With rev-vdW-DF2, we obtain for Al(CH3)2Cl adsorbed on Al/Sc-terminated Al3Sc(111) precovered with 4.3 N(CH3)2 per nm² (1.16 nm² cell) (remark: the surface itself rearranges; the layer rearranges into a higher form than its reference, and a lower one may exist; an adsorbed state may be short-lived) a minimum adsorbate–surface Cl–Sc distance of 2.66 Å, an intra-adsorbate Al–C bond length of 1.98 Å and an intra-adsorbate Al–Cl bond length of 2.27 Å.